crystal  case  method  remark  mean out-of-plane polar cation-anion offset in the bulk [Å]
a shorted capacitor of wurtzite Al0.67Sc0.33N (0001) between Mo(110) electrodes  8 cation planes thick, ordered alloy with zigzag chains of the rarer cation, bcc Mo strained to fit the film, single domain, with In in place of all the outermost cations at its top interface, polarized away from the top interface  r²SCAN+rVV10  not checked against measurements  0.50
short-circuited metal-insulator-metal stack of hexagonal wurtzite GaN(0001) with IrO2-terminated SrIrO3(001) on both sides  8 cation planes (monodomain), cubic-perovskite SrIrO3 electrodes strained to the film  r²SCAN+rVV10  not checked against measurements  0.64